DFT-r2SCAN run on O vacancy with added Se near the amorphous SiO2/amorphous InGaZnO4 interface, 0.8 Å into the a-InGaZnO4 from interface 1 (remark: one site in one model; a lower structure may be missing; includes a wider rearrangement of the stack; not checked against measurements) finished: energy released on binding a free Se atom, with the Fermi level at the valence-band maximum of amorphous InGaZnO4 = 2.84 eV